Crystal	Symmetry	Case	Theory	Result
cubic perovskite RbMgCl3	-	-	DFT-HSE06	lowest zone-center optical phonon frequency (negative if imaginary) 67.65 cm-1
MoZn4	Im-3m	-	WC	lowest zone-center optical phonon frequency (negative if imaginary) -92.69 cm-1
Y-Au-In compound Y3Au2In	P4/mmm, #123	-	DFT-HSE06	lowest zone-center optical phonon frequency (negative if imaginary) 46.16 cm-1
Al3 As2 In1 N2	Cm, #8	-	MACE-MPA-0 (machine-learned potential)	lowest zone-center optical phonon frequency (negative if imaginary) 77.93 cm-1
RbZnAs (rubidium zinc arsenide)	P6_3/mmc, #194	-	vdW-DF-cx	lowest zone-center optical phonon frequency (negative if imaginary) 31.63 cm-1
Ta-Nb-Cu-Al compound TaNbCuAl3	R3m, #160	+1% uniaxial strain along [1-100]	PET-MAD-S 1.6 (machine-learned potential)	lowest zone-center optical phonon frequency (negative if imaginary) 113.5 cm-1
ThSi2-type YSi2	-	+3% biaxial strain in the (110) plane	DFT-PBEsol	lowest zone-center optical phonon frequency (negative if imaginary) 89.34 cm-1
In4 S4 Se1 Te1	Imm2, #44	+1.5% shear strain between [010] and [001]	DFT-PBEsol	lowest zone-center optical phonon frequency (negative if imaginary) 32.70 cm-1; ε∞ (isotropic average) 5.633; n_avg (long-wavelength limit, mean over directions) 2.373
Hg4SiGe3Te4	P3m1	-0.75% biaxial strain in the (0001) plane	DFT-PBEsol	lowest zone-center optical phonon frequency (negative if imaginary) 44.06 cm-1
LiIn2AsS2	I-4m2	-	PET-OMat-S (machine-learned potential)	lowest zone-center optical phonon frequency (negative if imaginary) 50.12 cm-1; directionally averaged lattice thermal conductivity κL at 300 K 10.16 W/mK; phonon thermal conductivity perpendicular to the c-axis at 300 K 12.82 W/mK; lattice thermal conductivity (κxx + κyy + κzz)/3 at 300 K with one isotope per element 10.21 W/mK
NaS2F2	C2/m	-	DFT-HSE06	lowest zone-center optical phonon frequency (negative if imaginary) -159.2 cm-1
YLuO2H2	P-4m2	on the lattice of LaYO2H2	DFT-PBEsol	lowest zone-center optical phonon frequency (negative if imaginary) 64.56 cm-1; ε∞ (isotropic average) 4.900; n_avg (long-wavelength limit, mean over directions) 2.214; birefringence n∥ − n⊥ relative to the optic axis 0.014